Computed values

PtGaSi (space group P4/nmm) by PET-OMat-S (machine-learned potential) (remark: without LO-TO splitting) => top zone-centre optical mode 298 cm^-1